Task: estimate the DFT-LDA result for Cd4Zn2Se2Te3S (P1) (remark: doubtful: it includes the strain energy of another functional's geometry).
Answer: energy of mixing from Cd2ZnSeTe2 and Cd2ZnSeS2 in the Cmc21 structure 9.660 meV/atom